Calculated properties

LDA (VWN) run on SnTiS₄ [P3̄m1, trigonal] finished: calculated widest DOS gap near the Fermi level EF = 0.301 eV, calculated gap between the highest occupied and lowest unoccupied levels = 0.301 eV
r2SCAN run on PtPd₃Si₄ [Cmc2₁, orthorhombic] finished: atomic volume = 15 Å³/atom
HSE06@PBE run on MgZn2Se3 [Imm2], (010) surface, 18.3 Å film finished: calculated smallest valence-to-conduction band gap at the same k-point = 2.860 eV
PBE run on manganese monosulfide (MnS) [R3̄m, rhombohedral], neutral vacancy on the sulfur sublattice, simulation box of 28 atoms finished: total spin magnetic moment of the cell = 0.000 μB, maximum atom-resolved spin moment = 3.974 μB
r2SCAN run on Ti₅Nb [P6/mmm, hexagonal], neutral niobium-on-titanium antisite defect (11-fold site), simulation box of 36 atoms finished: near-Fermi-level density of states (DOS, window half-width ≈ 0.4 eV) = 1.144 states/eV per atom
LDA run on lautite (CuAsS), neutral vacancy on the arsenic sublattice, simulation box of 24 atoms finished: near-Fermi-level density of states (DOS, window half-width ≈ 0.4 eV) = 0.302 states/eV per atom
PET-OMat-S (machine-learned potential) run on BaMoS₄ [I4₁/a, tetragonal], (0 0 1)-oriented surface, slab thickness = 12.2 Å finished: E_surf = 0.1 J m-2
optB88-vdW run on B1 lead sulphide, neutral vacancy on the sulfur sublattice, simulation box of 32 atoms (remark: doubtful: the moment doesn't fit the electron count, so bands are partly filled on this k-mesh) finished: calculated gap between the highest occupied and lowest unoccupied levels = 0.000 eV
PBE run on Pb₃S₂Se [I4/mmm, tetragonal], (1 1 0)-oriented surface, slab thickness = 12.2 Å finished: avg. NN distance rNN = 2.819 Å, film thickness (nucleus to nucleus) = 9.310 Å, minimum interatomic distance = 2.757 Å
PBE run on VSnSe4 [P2/m], sheet, 1 layer finished: near-Fermi-level density of states (DOS, window half-width ≈ 0.2 eV) = 0.494 states/eV per atom, spin polarization ratio near the Fermi energy = 68.99 %
PBE+D3 run on Al₂NP [P3m1, trigonal], mercury at the aluminum position (3-fold site), -0.5% biaxial strain in the (0001) plane (indexed on the ordered cell), 1 in 18 (remark: doubtful: it includes the strain energy of another functional's geometry) finished: substitution energy E_sub = 1.9 eV
MACE-MPA-0 (machine-learned potential) run on Ti₃NbSi₈ [Amm2, orthorhombic] finished: B0 = 152 GPa
SevenNet-0 (machine-learned potential) run on willemite-II silicon nitride, neutral vacancy on the nitrogen sublattice, supercell of 28 atoms, under silicon-rich conditions finished: E_form = 3.3 eV
r2SCAN run on Li₂TaNbO₆ [R3, rhombohedral], manganese at the lithium position (site 1 of 2), on 1 of 8 sublattice sites (remark: doubtful: the moment doesn't fit the electron count, so bands are partly filled on this k-mesh) finished: total spin magnetic moment of the cell = 4.742 μB, maximum atom-resolved spin moment = 4.454 μB
BLYP run on InGaSeTe, neutral selenium-on-tellurium antisite defect in a sheet, simulation box of 36 atoms finished: calculated widest DOS gap near the Fermi level EF = 0.548 eV, calculated gap between the highest occupied and lowest unoccupied levels = 0.548 eV
PBE run on PbSnSeTe [R3m, rhombohedral], (112̄0)-oriented surface, slab thickness = 6.6 Å finished: electron affinity (EA) = 4.0 eV
PBEsol run on indium(III) antimonide-I, neutral antimony-on-indium antisite defect, supercell of 32 atoms, under antimony-rich conditions (remark: doubtful) finished: E_form = 1.2 eV
SevenNet-0 (machine-learned potential) run on hafnium titanate (HfTiO₄) [Pc, monoclinic], neutral vacancy on the oxygen sublattice (next to 2 Hf and 2 Ti), 24-site supercell, all Δμ = 0 relative to the elemental phases (remark: doubtful: it relaxed to a cell whose proportions differ from the given one's by over 8%) finished: E_form = 5.9 eV
HSE06 run on HfTiS₄ [Cmmm, orthorhombic] finished: calculated widest DOS gap near the Fermi level EF = 0.625 eV, calculated gap between the highest occupied and lowest unoccupied levels = 0.625 eV
LDA run on Si₄CGe₃ [R3m, rhombohedral], indium at the silicon position (next to 4 Ge), doped with 25% indium finished: near-Fermi-level density of states (DOS, window half-width ≈ 0.4 eV) = 0.183 states/eV per atom
PBEsol run on SrMg2FeH8 [P-3m1], (10-10) surface, 11.7 Å film (remark: doubtful) finished: E_surf = 0.6 J m-2
SevenNet-l3i5+D3(BJ) (machine-learned potential) run on Rb₄CaCd₃Cl₁₂ [Im3̄m, cubic] finished: B0 = 30 GPa
LDA run on zinc blende ZnS [F-43m] finished: lattice parameter a = 5.304 Å, mass density = 4.337 g/cm³, avg. NN distance rNN = 2.297 Å, average bond length from Zn to its 4 closest atoms = 2.297 Å; vs expt.: a = 5.41 Å (cubic, 300 K), density 4.087 g/cm³ (cubic (-43m), single crystal)
LAK run on Ge₅Si [Imm2, orthorhombic] finished: calculated band gap Eg = 1.0 eV